Simulation summary

LaScSi (space group P4/nmm) by r²SCAN -> magnitude of C_Q(Sc) 3.55 MHz, highest zero-field quadrupole resonance frequency of the Sc nuclei 0.761 MHz, principal EFG component V_zz at the Si site 0.36 ×10²¹ V/m², η_Q(Si) 0.00
InOF (space group #57) by r²SCAN -> magnitude of C_Q(O) 0.953 MHz, highest zero-field quadrupole resonance frequency of the O nuclei 0.256 MHz, principal EFG component V_zz at the F site 10.1 ×10²¹ V/m², η_Q(F) 0.02
SrCaRu2O6 (space group #26) by r²SCAN -> magnitude of C_Q(Ca) 1.89 MHz, highest zero-field quadrupole resonance frequency of the Ca nuclei 0.391 MHz, principal EFG component V_zz at the Ru site -1.05 ×10²¹ V/m², η_Q(Ru) 0.49, magnitude of C_Q(Ru) 11.7 MHz, highest zero-field quadrupole resonance frequency of the Ru nuclei 3.37 MHz
ZrMnNiAl5 (space group #107) by r²SCAN -> magnitude of C_Q(Mn) 10.9 MHz, highest zero-field quadrupole resonance frequency of the Mn nuclei 3.27 MHz, principal EFG component V_zz at the Ni site 1.13 ×10²¹ V/m², η_Q(Ni) 0.00, magnitude of C_Q(Ni) 4.43 MHz, highest zero-field quadrupole resonance frequency of the Ni nuclei 2.21 MHz